Simulation summary

r²SCAN on r²SCAN+rVV10 geometries run on BPSG with an atomic ratio B:P:Si = 3:2:14 (modeled as Si28B6P4O75), reaction P-O + NH3 → P-NH2 + H-O of one molecule with one P-O bond, attack at P in 4-fold O coordination, leaving O attached to 1 B and 1 P with a bond angle of 110°, at one 1.56 Å bond selected for a low-energy TS (remark: barely checked against measurements; the glass is a bond-switching model; other bonds change too; probably about 0.2 eV too low, to judge by coupled cluster on molecules; the highest of 2 saddles; includes a lasting rearrangement of the glass) finished: E(TS) − E(free molecule) − E(empty glass) = 1.20 eV